Computed values

the Boltzmann equation for a metal (on r2SCAN's electron-phonon coupling, with PBEsol's spin-orbit correction) predicts that orthorhombic HfBeTe in #63 has an electronic mean free path ℓ at T = 300 K from r²SCAN, with any spin–orbit coupling correction included of 11.6 nm, a phonon-limited electrical resistivity at 300 K (r2SCAN, including any spin-orbit correction) of 32.10 micro-ohm cm, a r2SCAN resistivity of a square wire of width 8 nm at 300 K, including any spin-orbit correction of 32.7 micro-ohm cm, a Drude momentum relaxation time of electrons at 300 K in r2SCAN, with any spin-orbit coupling correction included of 17.1 fs, a ratio of the resistivity along the least conductive direction to that along the most conductive of 15.03 and an e-ph-limited resistivity at 300 K, minimised over current direction of 19.72 micro-ohm cm.

the Boltzmann equation for a metal (on r2SCAN's electron-phonon coupling, with PBEsol's spin-orbit correction) predicts that Li2Tl in Cmcm has an electronic mean free path ℓ at T = 300 K from r²SCAN, with any spin–orbit coupling correction included of 7.5 nm, a phonon-limited electrical resistivity at 300 K (r2SCAN, including any spin-orbit correction) of 23.45 micro-ohm cm, a r2SCAN resistivity of a square wire of width 8 nm at 300 K, including any spin-orbit correction of 29.8 micro-ohm cm, a Drude momentum relaxation time of electrons at 300 K in r2SCAN, with any spin-orbit coupling correction included of 8.1 fs, a ratio of the resistivity along the least conductive direction to that along the most conductive of 2.34 and an e-ph-limited resistivity at 300 K, minimised over current direction of 17.22 micro-ohm cm.

phonons alone in r2SCAN, at 300 K gives orthorhombic CuPd8Ge2 in #71 an electronic mean free path ℓ at T = 300 K from r²SCAN, with any spin–orbit coupling correction included of 12.7 nm and a ρph(300 K) of 13.11 micro-ohm cm.

phonons alone in r2SCAN, at 300 K gives orthorhombic GaY4Ge3 in #25 an electronic mean free path ℓ at T = 300 K from r²SCAN, with any spin–orbit coupling correction included of 6.4 nm and a phonon-limited electrical resistivity at 300 K (r2SCAN, including any spin-orbit correction) of 32.81 micro-ohm cm.